DFT results

| crystal | space group | functional | remark | energy of mixing from HfW2TiO8 and HfMo2TiO8 in the P2/m structure [meV/atom] |
|---|---|---|---|---|
| monoclinic ordered Hf0.5Ti0.5Mo0.5W0.5O4 | Pm, monoclinic | GGA-PBEsol | doubtful: the cell and its end members may not have kept one structure | -12.09 |